Computed values

formula, space group, system, method, remark, result
a-HfO2 with an OH site density of 6.7 sites/nm², -, "reaction C2H5S* → C2H4 + S* + H* at a full inhibitor layer of ethanethiol (bound by EtSH + OH* → C2H5S* + H2O; 3.3 per nm²), 1.19 nm² cell", r2SCAN+rVV10, one patch of a glass that a learned potential made; the reference surface relaxed to a lower form, H–O separation at the saddle point for the bond that forms 1.19 angstrom; S–C separation at the saddle point for the bond that breaks 2.46 angstrom; C–H separation at the saddle point for the bond that breaks 1.43 angstrom; lower bound on the magnitude of the imaginary vibrational frequency at the transition state 1111 cm⁻¹
LaPt4In, F-43m, r2SCAN structure, PBEsol + Boltzmann transport with a constant mean free path, not checked against measurements, "relative resistivity change in a transverse magnetic field (orbital effect, averaged over three axes, B times mean free path of 100 T nm) 0.89 %; relative resistivity change in a transverse magnetic field (orbital effect, averaged over three axes, B times mean free path of 1000 T nm) 40 %; relative resistivity change from orbital motion in a longitudinal magnetic field, averaged over three axes at Bℓ = 100 T nm 0.62 %; relative resistivity change from orbital motion in a longitudinal magnetic field, averaged over three axes at Bℓ = 1000 T nm 32 %"
gaseous TaO2Cl, -, name: chlorodioxotantalum, B2GP-PLYP-D3(BJ)//ωB97X-D3(BJ), not checked against measurements, IE_ad 10.63 eV; vertical EA 2.52 eV; adiabatic electron affinity EA_ad 2.68 eV; vertical detachment energy (VDE) of the anion 2.84 eV
"(NH2 + H)/AlN(10-10) at full coverage (one NH2 atop each surface Al, one H atop each surface N)", -, "band of the symmetric N-H stretch of weakly hydrogen-bonded NH2 bonded to Al and Mo (one mode per cell) at the reacting site after the step N-H* + MoO2Cl2 → N-MoO2Cl* + HCl, 0.9 nm² cell", PBEsol, the product may have lower forms, ⟨d⟩ of the stretching bonds 1.033 angstrom
β-Si3N4(0001) bearing 6.0 NH2 groups and 6.0 NH groups per nm², -, "reaction N-SiH2(NHtBu)* + NH3 → N-SiH2(NH2)* + tBuNH2 (co-reactant's ligand exchange; following N-H* + SiH2(NHtBu)2 → N-SiH2(NHtBu)* + tBuNH2; the grafted Si is bonded to one NH of the surface), 1.50 nm² cell", r2SCAN+rVV10, not checked against measurements, "adsorption energy of the reactant before it reacts (negative values mean binding) -0.37 eV; energy change on going from the separated reactants to the separated products 0.09 eV; reaction energy to the adsorbed product state, referenced to the separated reactants, before desorption -0.47 eV; energy of desorption of the gaseous product 0.56 eV"
cubic GaN, "F-43m, cubic", "coherent twin boundary on (111), a rotation twin, repeated every 34 Å", HSE06 on r2SCAN geometries, not checked against measurements, theoretical E_g without the fault 3.017 eV
4H hexagonal BaSnO3, -, "stress-free, space group P31c", r2SCAN+rVV10, not checked against measurements; the 4H hexagonal cell's phonons weren't tested, shortest lattice parameter 5.895 angstrom; middle lattice parameter 5.895 angstrom; length of the longest unit-cell vector 9.973 angstrom; formula unit volume V_fu 75.05 Å³; maximum displacement from an ideal lattice site 0.30 angstrom
perovskite-type SrTiO3 in which lanthanum replaces 1 of the strontium atoms and aluminum replaces 1 of the titanium atoms in 4 formula units, -, "lowest arrangement found, (001) film clamped to the lattice of SrRuO3, space group P1", r2SCAN+rVV10, not checked against measurements; for one orientation of the dopants, La effective coordination number 10.9; maximum La displacement from the ideal position 0.10 angstrom; average distance from Ti to its bonded neighbors 1.954 angstrom; min. Ti bond length 1.913 angstrom; Ti effective coordination number 6; maximum Ti displacement from the ideal position 0.04 angstrom
bare Cu(111), -, "Si atom (bonded to 2 Cl, and to 3 Cu of the surface) of intact adsorbed SiCl2, coverage 1.14 per nm²", PBEsol ΔSCF on r2SCAN+rVV10 geometries, "not checked against measurements; at best metastable, as a reacted form is lower", "ΔBE(Si 2p3/2) vs. Si bonded to 2 Cl in gas-phase SiCl2, after adding the work function Φ of the adsorbate-free surface -3.79 eV"
one As atom filling a single Ru vacancy 4.2 Å beneath the Al/Ru-terminated (110) facet of RuAl, -, -, r2SCAN+rVV10 on rescaled rev-vdW-DF2 geometries, the same calculation in rev-vdW-DF2 missed its lab check on pure metals; the slab may have a lower magnetic state, "substitutional impurity formation energy (μ_As set by gaseous AsH3 minus 3/2 H2, μ_Ru by bulk solid Ru) 0.65 eV"
the gas-phase reaction SiH2Br2 → SiBr2 + H2, -, -, RPBE//PBE0-D3(BJ), the same calculation in ωB97M-V missed its lab check on main-group barriers, "transition-state enthalpy relative to reactants at 298 K, one step 255.8 kJ/mol"
P21/c-phase HfO2 with an uncompensated oxygen-vacancy concentration of 3.12% of oxygen sites, -, "clamped to the polar phase's (111) plane at -2% biaxial strain, in its own lowest orientation, Hf32O62 cell", r2SCAN+rVV10, not checked against measurements; the monoclinic phase is strongly distorted, energy above the polar Pca2_1 film 15.6 meV per formula unit
electron-attachment-induced cleavage of vapor-phase GaF(NH2) into neutral Ga(NH2) and the atomic fluorine anion, -, -, B2GP-PLYP-D3(BJ)//ωB97X-D3(BJ), not checked against measurements, "E_th (thermochemical, 0 K) 0.16 eV"
the gas-phase dissociative ionization e⁻ + ReO3Br → ReO3⁺ + Br + 2 e⁻, -, -, CCSD(T)//ωB97X-D3(BJ), not checked against measurements; some of this molecule's thresholds have a large triples correction, "E_th (thermochemical, 0 K) 13.96 eV"
amorphous SiO2 with 4.1 OH per nm², -, "band of the rock of CH3 bonded to N (mixed with the antisymmetric N-C stretch of CH3 bonded to N; the 4th highest in wavenumber of 4 such; one mode per cell) at the reacting site after the step O-H* + O-Hf(C5H5)(NMe2)2* → (O)2Hf(C5H5)(NMe2)* + HNMe2 (earlier: HfCp(NMe2)3 binds at O-H and loses NMe2 as HNMe2), 1.5 nm² cell", r2SCAN+rVV10, "not checked against measurements; one small patch, and a learned potential made the glass; the product may have lower forms", IR intensity per cell with the field normal to the surface 0.4 km/mol
gaseous PI2, -, name: phosphorus diiodide, ωB97X-D3(BJ), -, mode 1 harmonic frequency (3 modes sorted low to high) 97 cm⁻¹; mode 2 harmonic frequency (3 modes sorted low to high) 375 cm⁻¹; mode 3 harmonic frequency (3 modes sorted low to high) 389 cm⁻¹